Computed values

Cs2NaMoF6 [Fm-3m] by r²SCAN → density ρ 4.81 g cm⁻³, decomposition energy ΔE$_d$ (compound minus competing phases) -57 meV per atom, crystal binding energy relative to isolated atoms 4.28 eV atom⁻¹
Fe$_9$O$_{10}$ [P$\bar{1}$] by r²SCAN+U → density ρ 5.58 g cm⁻³, decomposition energy ΔE$_d$ (compound minus competing phases) 50 meV per atom
TaNi$_2$Lu$_3$O$_9$ [Cc] by r²SCAN+U → density ρ 8.62 g cm⁻³, decomposition energy ΔE$_d$ (compound minus competing phases) 77 meV per atom
Ca$_2$SCl$_2$ [P$\bar{3}$m1] by r²SCAN+rVV10 → cell volume per atom 25.4 Å³/atom